crystal	space group	method	remark	formation energy [eV per atom]
tetragonal AsIrO₄	I4₁md, #109	HSE	doubtful: it includes the strain energy of another functional's geometry	-1.0
trigonal Ag₂MgNi₃	P-3m1, #164	SCAN	doubtful: it includes the strain energy of another functional's geometry	0.2